Ar at the coincidence interface of Mo(110) with bcc Ta(110) (most stable site, one solute atom per 0.63 nm², matched at 9:8 surface cells, rotated by 19.5°, Ta strained by 1.1% and 1.1%) was studied in r2SCAN (remark: an idealized interface, with no sites tried inside the Ta; an atom of the conductor has entered the other material), where its solute-to-nearest-Ta distance for the Ar solute equals 2.49 angstrom, its solute-to-nearest-Mo distance for the Ar solute equals 2.99 angstrom, its atoms-in-molecules (AIM) charge of the Ar solute atom equals -0.36 e and its Ar solute Voronoi volume equals 17.9 Å³.